First-principles data

When C11H12ClNO4 (#2) is calculated with r2SCAN+rVV10, the valence-band separation E_v1 − E_v2 is 0.03 eV.

We ran r²SCAN on silver zinc phosphate (AgZnPO4) (#14) and found that its elastic constant C46 is 1.5 GPa.

When Rb3SmTe6Tm2 (#12) is calculated with r2SCAN+rVV10 shifted to the HSE06 gap, the refractive index along c* at a wavelength of 589 nm is 2.56, the RI at 589 nm (along b) is 2.83 and the refractive index along the a axis at 589 nm is 2.83.

When Pt2Bi3 (R-3c) is calculated with r2SCAN+rVV10, the imaginary dielectric function ε_2 (interband only) at 0.5 eV is 93, the imaginary dielectric function ε_2 (interband only) at 0.75 eV is 73, the imaginary dielectric function ε_2 (interband only) at 1 eV is 56, the imaginary dielectric function ε_2 (interband only) at 1.25 eV is 42, the imaginary dielectric function ε_2 (interband only) at 1.5 eV is 38 and the imaginary dielectric function ε_2 (interband only) at 2 eV is 23.

We ran r²SCAN on Ba3O9Sn2Zr (#164) and found that its occupation n_5p per Ba atom is 5.9, its band center ε_5p − E_VBM of occupied Ba states is -10.37 eV, its occupation n_4d per Zr atom is 1.9, its band center ε_4d − E_VBM of occupied Zr states is -2.75 eV, its occupation n_5s per Sn atom is 0.6 and its band center ε_5s − E_VBM of occupied Sn states is -6.35 eV.

We ran r²SCAN on Sr2Cu6P3 (P-62m) and found that its average Bader volume of Sr is 18.5 Å³, its average Bader volume of Cu is 14.3 Å³ and its average Bader volume of P is 23.8 Å³.

We ran r2SCAN + spin-orbit coupling on CuCr4SnSe8 (F-43m) and found that its total spin magnetisation (μ₀M_spin) is 0.46 T.

When Al3Ga2Zn3 (#63) is calculated with r²SCAN, the unscreened free-carrier plasma energy ħω_p is 8.03 eV, the minimum unscreened plasma energy over polarizations is 6.87 eV, the lowest-energy plasmon is 13.94 eV, the −ε′/ε″ (633 nm) is 0.92, the solar absorptance of an opaque sample is 15 % and the visible light transmittance of a 10 nm film is 8 %.

We ran r2SCAN+rVV10 on GeKNdS4 (#4) and found that its elastic constant C46 is -0.2 GPa.

When CuPt6Y (#123) is calculated with r²SCAN (remark: metallic, and in good metals electrons carry most of the heat), the bulk-to-shear modulus ratio is 3.07, the longitudinal sound velocity v_L is 4.16 km/s, the sound velocity v_T (shear mode) is 1.98 km/s, the average acoustic velocity is 2.23 km/s, the θ_Debye is 264 K and the κ_min is 0.72 W m⁻¹ K⁻¹.

We ran r²SCAN on AlCr5V6 (#71) and found that its enthalpy of formation is 0.0 eV/atom.

We ran r2SCAN+U on Bi2CoSnO6 (P21/c) and found that its bulk-to-shear modulus ratio is 2.63, its longitudinal sound velocity v_L is 5.10 km/s, its sound velocity v_T (shear mode) is 2.56 km/s, its average acoustic velocity is 2.87 km/s, its θ_Debye is 365 K and its κ_min is 1.0 W m⁻¹ K⁻¹.